GeSiTe3 (C2/m) was studied in r2SCAN+rVV10, where its density equals 5.11 g/cm³, its energy above competing phases equals 73 meV/atom and its cohesive energy equals 3.28 eV/atom.

CoBe3 (I4/mmm) was studied in r2SCAN meta-GGA, where its density equals 4.29 g/cm³, its energy above competing phases equals -42 meV/atom, its cohesive energy equals 4.25 eV/atom and its states at Fermi level equals 0.10 per eV per atom.

Within r2SCAN+rVV10, AgMgGaSe3 (Cm, No. 8) is found to have a density of 4.84 g/cm³, an energy above competing phases of 37 meV/atom and a cohesive energy of 3.48 eV/atom.

Within r2SCAN meta-GGA, MgNi4Pt (F-43m, No. 216) is found to have a density of 10.21 g/cm³, an energy above competing phases of 162 meV/atom, a cohesive energy of 4.48 eV/atom and a states at Fermi level of 0.90 per eV per atom.

Ti3Fe5P4 (Pm) was studied in r2SCAN meta-GGA, where its density equals 6.22 g/cm³, its energy above competing phases equals 27 meV/atom, its cohesive energy equals 5.05 eV/atom and its states at Fermi level equals 0.42 per eV per atom.

Li3Fe5Cr10O24 (Cm) was studied in r2SCAN+U, where its density equals 4.65 g/cm³ and its energy above competing phases equals 9 meV/atom.

Sc6N5 (C2/m) was studied in r2SCAN meta-GGA, where its density equals 4.09 g/cm³, its energy above competing phases equals -18 meV/atom, its cohesive energy equals 6.38 eV/atom and its states at Fermi level equals 0.20 per eV per atom.

Ca4ZnO5 (I4, No. 79) was studied in r2SCAN meta-GGA, where its density equals 3.90 g/cm³, its energy above competing phases equals 61 meV/atom and its cohesive energy equals 5.24 eV/atom.

Within r2SCAN+U, CdCoP2O7 (C2, No. 5) is found to have a density of 4.53 g/cm³ and an energy above competing phases of 1 meV/atom.

Within r2SCAN meta-GGA, Mo2B3 (P63/mmc, No. 194) is found to have a density of 7.27 g/cm³, an energy above competing phases of 308 meV/atom, a cohesive energy of 6.12 eV/atom and a states at Fermi level of 0.46 per eV per atom.

Within r2SCAN meta-GGA, HfNbN (P4/nmm, No. 129) is found to have a density of 11.24 g/cm³, an energy above competing phases of 45 meV/atom, a cohesive energy of 7.09 eV/atom and a states at Fermi level of 0.49 per eV per atom.

Within r2SCAN meta-GGA, HfCuCd2 (I4/mmm) is found to have a density of 10.63 g/cm³, an energy above competing phases of 48 meV/atom, a cohesive energy of 3.16 eV/atom and a states at Fermi level of 0.39 per eV per atom.